Simulation summary

orthorhombic CaYAg2Ga4 [Amm2], -4.5% strain applied along the [100] axis by r²SCAN => lattice parameter a 6.334 Å, length of lattice vector b 4.625 Å, c 10.47 Å, mass density 6.752 g/cm^3, average nearest-neighbor distance ⟨d_NN⟩ 2.685 Å, shortest bond length from Y to its first coordination sphere 3.001 Å
tetragonal Nb2Co2In [P4/mbm], -1.5% strain applied along the [100] axis by r²SCAN => c 3.089 Å, mass density 9.211 g/cm^3, average nearest-neighbor distance ⟨d_NN⟩ 2.565 Å, shortest bond length from Nb to its first coordination sphere 2.549 Å, maximum distance from Nb to its first-shell neighbors 2.611 Å, strain averaged over the two transverse directions 0.530 %
Tm2PdPtBi2 [P-4m2] by PET-OMat-S (machine-learned potential) (remark: without LO-TO splitting) => highest-frequency Γ mode without LO–TO splitting 139 1/cm
FePt4Ni4 [I4/mmm] by EAM (force field) => average volume per atom 12.4 Å³ per atom